First-principles data

PtS2Cl6 (P-1) (at 4 GPa) was studied in HSE06+D3(BJ), where its lowest q = 0 optical phonon frequency ν_opt (minus sign if imaginary) equals 73.44 cm⁻¹.
Within PET-OMat-S (machine-learned potential), tetragonal NbRu₅Al₄ (No. 123) is found to have an isotropic shear modulus μ (Hill approximation) of 99.88 GPa, an isotropic Young's modulus in the Voigt–Reuss–Hill (VRH) scheme of 256.9 GPa, a second-order elastic constant C11 of 318.2 GPa, a second-order elastic constant C12 of 142.8 GPa, a second-order elastic constant C13 of 137.3 GPa and a second-order elastic constant C33 of 328.8 GPa.
Within HSE12s, tetragonal MgY₂ScN (No. 123) is found to have a N(E) within ~0.4 eV of E_F of 0.486 states/eV per atom.
Within PBEsol on HSE06 bands+SOC, SrCdSbH (P3m1) is found to have a spherically averaged electron mobility μ_n (300 K) of 165.0 cm² V⁻¹ s⁻¹, an electron mobility (⊥ c, 300 K) of 199.1 cm² V⁻¹ s⁻¹, a 300 K electron mobility along the crystallographic c-axis of 96.72 cm² V⁻¹ s⁻¹, a 300 K hole mobility μ_p, avg. over crystal directions of 244.0 cm² V⁻¹ s⁻¹, a μ_h in the basal plane at room temperature of 330.4 cm² V⁻¹ s⁻¹ and a hole mobility parallel to c at room temperature of 71.15 cm² V⁻¹ s⁻¹.
Within DFT-HSE06, rhombohedral Ca₂RhPt₃ (No. 166) is found to have a theoretical VBM–CBM gap of 0.00 eV.
Within DFT-HSE06, orthorhombic MgMn₂Hg₂Te₅ (No. 44) (in the MgCd₂Hg₂Te₅ lattice) is found to have a lowest q = 0 optical phonon frequency ν_opt (minus sign if imaginary) of 23.04 cm⁻¹.
tetragonal Ba₂ZnAl₇ (No. 115) was studied in OFR2 (remark: doubtful), where its N(E) within ~0.2 eV of E_F equals 0.314 states/eV per atom.
Rb3La3S3Te2Se (Cm) was studied in DFT-r2SCAN, where its low-frequency dielectric constant equals 12.2.
Within PET-MAD-S 1.6+D3(BJ) (machine-learned potential), rhombohedral tin disulfide (No. 166) ((0001) plane strained biaxially by -0.8%) is found to have a lowest q = 0 optical phonon frequency ν_opt (minus sign if imaginary) of 23.38 cm⁻¹.
Within DFT-HSE06, cubic RuIrGa₂ (No. 225) is found to have a theoretical VBM–CBM gap of 0.00 eV.
In the lab, unstrained C (diamond, Fd-3m) shows a band gap of 5.45 eV. Within DFT-r2SCAN, rhombohedral graphite (carbon) ((0001) plane strained biaxially by -1.2%) is found to have a theoretical VBM–CBM gap of 0.00 eV.
cubic MgPdCuGe (No. 216) was studied in DFT-r2SCAN, where its cell volume per atom equals 14.6 A^3/atom.